Simulation summary

compound, space group, case, functional, remark, result
O(2×2)/Ru(0001) surface with hcp-site O at 1/4 ML coverage, -, "Si atom (bonded to H, and to O and 2 Ru of the surface) of intact adsorbed SiH2, θ = 0.99 nm⁻²", RPBE ΔSCF on r²SCAN+rVV10 geometries, "its lab check passed, but had no case like this; a bond of the surface opens", "Si 2p3/2 binding energy (referenced to the Fermi level, calibrated to one measured line) 99.71 eV"
tantalum nitride Ta5N6, P63/mcm, Mn interstitial migration, PBEsol on r²SCAN geometries, "not checked against measurements; a lower path may be missing; may be a little too low, as the path may rely on the cell's periodic images", migration barrier within the (001) plane 4.16 eV; upper bound on the migration barrier for three-dimensional diffusion 6.43 eV; dissolution energy of Mn at the rate-limiting saddle point (reference: bulk manganese) 6.25 eV
bare Ir(111) surface, -, "band of the scissor of NH2 bonded to two Ir (2 modes per cell) at the reacting site after the step N2H4 → NH2* + NH2* (N2H4 dissociates at its N-N bond), simulation cell of 1.0 nm²", DFT (PBEsol), such values missed their lab check in r2SCAN+rVV10; the product may have lower forms, mean harmonic wavenumber weighted by IR intensity 1451 1/cm
interstitial O near the interface of amorphous HfO2 on amorphous InGaZnO4, -, "4.5 Å into the amorphous InGaZnO4 from interface 2, bonded to 2 O at charge +2, bonded to 1 In + 2 Zn at charge -2", r2SCAN meta-GGA, one site in one model; a metastable level in HSE06; the glass itself may hold the carrier; its depth differs with its charge; the same calculation in HSE06 missed its lab check, "Et − Ev (0/-1), a-InGaZnO4 0.81 eV"
orthorhombic SrBi2Ta2O9, Cmc21, B_Ta defect, DD-RSH-CAM, this charge state isn't settled, "nearest-neighbour B–O distance, charge state +4 1.37 Å; magnitude of the B displacement from its lattice site for defect charge +4 1.15 Å; nearest-neighbour B–O distance, charge state +3 1.37 Å; magnitude of the B displacement from its lattice site for defect charge +3 1.25 Å; nearest-neighbour B–O distance, charge state +2 1.36 Å; magnitude of the B displacement from its lattice site for defect charge +2 1.19 Å"
Cl-covered Ge(111) with one adatom bound to each topmost Ge, -, "etch step F(g) → F (on the site's own Ge), with none of the surface's bonds parted (the first reaction of F• near the Ge-Ge back bond of (*Ge)3GeCl), in-plane cell area of 1.25 nm²", HSE06-D3(BJ)//r²SCAN+rVV10, "this method missed its lab check on barriers; a barrierless path may exist; a state is metallic, and so sensitive to the k-mesh; another bond may react more easily; its electronic state is in doubt; semilocal DFT tends to lower or remove radicals' barriers; the etchant has already bound at the start; the saddle covers only part of the step; the saddle may be that of another motion", ΔE‡_rev 0.20 eV
zinc-blende GaP, F-43m, "Si on Ga's site next to Si on Ga's site, charge +1, C2v symmetry, local vibrational mode: the 3rd highest of 6, shared by the defect's Si and Si", r2SCAN meta-GGA, -, "kinetic energy distribution (KED) fraction for one of the two Si atoms in the defect 0.28; mode kinetic energy fraction on the second of the defect's two Si atoms 0.27; squared amplitude of the normalized mass-weighted eigenvector on a P atom 2.28 Å from the defect Si, largest of 4 such values 0.08; fraction of the mode's kinetic energy on a P atom 2.28 Å from the defect's Si atom (2nd largest fraction among 4 such atoms) 0.08; fraction of the mode's kinetic energy on a P atom 2.32 Å from the defect's Si atom 0.06; fraction of the mode's kinetic energy on a P atom 2.29 Å from the defect's Si atom (larger fraction of 2 such atoms) 0.05"
wurtzite GaN, P63mc, "interstitial N next to interstitial N, charge +1, C1 symmetry, local vibrational mode: the 2nd highest of 7, shared by the defect's N and N", HSE06 at r²SCAN's lattice, -, harmonic wavenumber ν̃ 1272 1/cm
β polymorph of Ga2O3 (C2/m) with 6.3×10²⁰ boron atoms per cm³ in place of 1.67% of its gallium atoms, -, "periodically repeated neutral dopants, site with 4 O neighbors and point symmetry m, r2SCAN lattice constants of the pristine host, no SOC", r2SCAN meta-GGA, "not checked against measurements; another form is close in energy, and other methods may prefer it", "energy shift of the top of the valence band on doping, with the cores of the host atoms lined up -0.005 eV; spectral weight retained by the valence band edge 88 %; B character of the VBM 0.0 %; shift of the conduction band minimum on doping, referenced to the host atomic cores 0.016 eV; retained spectral weight at the conduction band minimum (CBM) 99 %; projection of the CBM state onto B 0.2 %"
In-Ga-O in the amorphous phase (In:Ga at. ratio 1:2), -, "O atom (neighbours Ga at 1.85 Å (which has 4 O), Ga at 1.98 Å (5 O), In at 2.13 Å (5 O); 3.13 Å from the defect) at an O vacancy (charge 0; the missing O was bonded to 4 In; nearest metals In at 1.9 Å, In at 2.1 Å, In at 2.2 Å, Ga at 3.3 Å and In at 3.6 Å), broadening of 1 eV, energy axis shifted so the ZnO peak matches experiment", r²SCAN with a full core hole, not checked against measurements; a learned potential made the glass, O K-edge σ_abs at peak 1 of 4 0.98 Mb; oxygen K-edge photoabsorption cross section at peak 2 of 4 1.06 Mb; O K-edge XANES peak cross-section (peak 3 of 4) 0.49 Mb; oxygen K-edge X-ray absorption cross section at peak 4 of 4 0.42 Mb
"iPr-amd ligand loss from adsorbed Al(iPr-amd)I2, giving AlI2* + iPr-amd* on Al-terminated Ni2Al3(10-11)", -, "iPr-amd: N,N'-diisopropylacetamidinate", RPBE//rev-vdW-DF2, "the barrier may be far too high, as the path may not begin at the reactant's lowest pose; only an estimate, as no saddle converged; the reactant is unbound in this method, so this means little", energy barrier for the surface reaction from the adsorbed initial state 0.76 eV
Langmuir–Hinshelwood step Si3H8* + I* → SiH3SiH2SiH2* + HI* on the Si-terminated (10-11) plane of hexagonal-phase MoSi2, -, -, rev-vdW-DF2, not checked against measurements; the surface itself rearranges; a bond is so stretched that an adsorbate may be little more than its pieces, ΔE_rxn (species adsorbed separately) 0.46 eV
In-Ga-O in the amorphous phase (In:Ga at. ratio 2:1), -, "Ga atom (bonded to 4 O; 3.49 Å from the defect) at an O vacancy (charge 0; the missing O was bonded to 4 In; nearest metals In at 1.8 Å, In at 1.9 Å, In at 2.4 Å, In at 2.5 Å and Ga at 3.5 Å)", r2SCAN meta-GGA, such values missed their lab check; a learned potential made the glass, ⁷¹Ga quadrupole coupling C_Q (eQV_zz/h) 23.3 MHz; asymmetry parameter of the nuclear quadrupole interaction 0.17
clean (111)A surface of InP with 2×2 reconstruction, -, "reaction AsH3(g) → AsH2* + H* (dissociative adsorption; AsH2 goes to the In atom and H to the P atom) at two bonded surface atoms (bare In and bare P), surface supercell of 1.80 nm²", r²SCAN+rVV10, -, product-state bond length of the newly formed As–In bond 2.63 Å; product-state bond length of the newly formed H–P bond 1.42 Å
bare β-Ga2O3(010), -, "ordered monolayer of the carboxylic acid C9H18O2 (R-COOH → RCOO* + H*, R = octyl, H* on a surface anion), coverage 4.37 molecules nm⁻², 3 per surface cell", BEEF-vdW on rev-vdW-DF2 geometries, this kind of calculation missed its lab check; such changes were mostly too negative, "work function shift ΔΦ on coating (vacuum-level step, excluding band bending) -1.85 eV"
gaseous Ga(OH2), -, name: aquagallium, G0W0@ωB97X-D3(BJ)//ωB97X-D3(BJ), not checked against measurements, "ionization energy of occupied level 1, counted from the highest, degenerate levels grouped 5.1 eV; ionization energy of occupied level 2, counted from the highest, degenerate levels grouped 10.1 eV; ionization energy of occupied level 3, counted from the highest, degenerate levels grouped 11.0 eV; ionization energy of occupied level 4, counted from the highest, degenerate levels grouped 13.8 eV; ionization energy of occupied level 5, counted from the highest, degenerate levels grouped 16.0 eV; ionization energy of occupied level 6, counted from the highest, degenerate levels grouped 19.9 eV"